DFT results

At the DFT (r2SCAN) level, YZrSb (I4/mmm, #139) (remark: the magnetic order is undecided) shows a net moment of 0.1 μB/atom. According to DFT-PBE, RbGdS<sub>2</sub> (R-3m, #166) has a net moment of 0.0 μB/atom. At the DFT (r2SCAN) level, RbCr<sub>2</sub>OS<sub>2</sub> (Pmma, #51) shows a net moment of 0.0 μB/atom. At the DFT (r2SCAN) level, NaZnGe (P6<sub>3</sub>/mmc, #194) shows a net moment of 0.0 μB/atom.